First-principles data

DFT-PBE gives the Cu-In-Bi compound CuInBi [I4mm] (remark: doubtful: it includes the strain energy of another functional's geometry) a formation energy of 0.16 eV/atom.